Calculated properties

According to Boltzmann equation in r2SCAN+rVV10, ZnInAsSe [No. 31] (temperature: 300) has an average lattice thermal conductivity at 300 K from the Boltzmann transport equation with r2SCAN of 10.13 W m⁻¹ K⁻¹, a 300 K lattice thermal conductivity (LTC) in the lowest-κ direction from r2SCAN Boltzmann transport calculations of 9.57 W m⁻¹ K⁻¹, a lattice thermal conductivity anisotropy ratio κ_max/κ_min at 300 K (BTE, r2SCAN) of 1.09, a r2SCAN Boltzmann-equation mean phonon linewidth relative to frequency at 300 K of 1.24 % and a wave-like tunneling fraction of the lattice thermal conductivity at 300 K from the Boltzmann transport equation with r2SCAN of 1.32 %.